Calculated properties

Formula & Space group & System & Functional & Result \\
\hline
RuTlTeO₆ & P312 & neutral Ru self-interstitial (Ruᵢ), calculated in a cell of 27 atoms & mBEEF & electronic density of states near the Fermi level (within about 0.4 eV) 0.338 states/eV per atom; spin polarization around the Fermi energy -26.00 %; net spin magnetisation per cell 3.721 μ_B; largest on-site spin moment 0.937 μ_B \\
Ba₂Au₄Sn₃Sb & C222 & Au-site Ag (AgAu) (site 1 of 3), 1/12 substitution & GAM & electronic density of states near the Fermi level (within about 0.4 eV) 0.468 states/eV per atom \\
AlPt₁₃Pd₂ & Amm2 & middle dopant pair & GGA-PBEsol & electronic density of states near the Fermi level (within about 0.4 eV) 1.277 states/eV per atom \\
Hf3Rh2NiInAl2 & Cm & neutral Al-on-Rh antisite, 27-atom cell & mBEEF & electronic density of states near the Fermi level (within about 0.4 eV) 0.392 states/eV per atom \\
Sn5C3Ge2 & P3m1 & neutral Ge vacancy (site 1 of 2), 30-atom cell & GGA-PBEsol & electronic density of states near the Fermi level (within about 0.4 eV) 0.170 states/eV per atom \\
VPt₁₂Pd₃ & P4/mmm & Pt-site Au (Au_{Pt}) (site 3 of 5), 8.33% Au-doped & rev-vdW-DF2 & electronic density of states near the Fermi level (within about 0.4 eV) 1.337 states/eV per atom \\
NbRu₂Ni & P4/mmm & - & HSE06 hybrid DFT & electronic density of states near the Fermi level (within about 0.4 eV) 0.563 states/eV per atom \\
Rh₄Cu₅ & I4/mmm & Cu-site Ni (NiCu) (next to 4 Cu and 8 Rh), 1/15 substitution & HSE06 hybrid DFT & electronic density of states near the Fermi level (within about 0.4 eV) 0.702 states/eV per atom \\